Ga on Cu's site in amorphous Cu50Zr50 (mean over sites) was studied in PBEsol on r2SCAN geometries (remark: not checked against measurements; a learned potential made the glass; some hops end in hardly any well; only 1 site gave a value; sites were chosen for an easy hop of the host's atom), where its vacancy-mediated migration barrier into an adjacent Cu vacancy equals 0.34 eV.
Zn at an Cu site in a-Cu₅₀Zr₅₀ (averaged over the different sites) was studied in PBEsol on r2SCAN geometries (remark: not checked against measurements; a learned potential made the glass; some hops end in hardly any well; only 1 site gave a value; sites were chosen for an easy hop of the host's atom), where its vacancy-mediated migration barrier into an adjacent Cu vacancy equals 0.31 eV.